Task: estimate the SCAN result for Ca3STe2 [I4/mmm].
Answer: computed electronic band gap 2.03 eV